DFT results

- AgTl2GaF6 (P-3m1, no. 164): HSE06 calculated smallest direct gap 5.092 eV
- Sc2InGaN4 (P4mm): ωB97X calculated smallest direct gap 6.416 eV
- CaIn2SnO6 (R3, no. 146): PBEsol calculated smallest direct gap 1.869 eV
- RbTl2TaO4 (Cm, no. 8): PBEsol calculated smallest direct gap 3.188 eV
- BeHg3S2Se2 (Fmm2), -2% biaxial strain in the (001) plane: HSE06 calculated smallest direct gap 1.008 eV, energy relative to the unstrained cell 4.140 meV/atom, mean in-plane stress, positive in tension -1.409 GPa
- frohbergite (iron ditelluride), under an applied pressure of 4.5 GPa: HSE06 calculated smallest direct gap 1.405 eV
- Rb2MgH4 (I4/mmm): evGW@r²SCAN calculated smallest direct gap 6.797 eV
- Ga2AlP3 (I-4m2): HSE06 calculated smallest direct gap 2.542 eV